CoNiSi4 (C2/m), +1% biaxial strain in the (001) plane by DFT (LDA) -> average volume per atom 12.6 Å^3/atom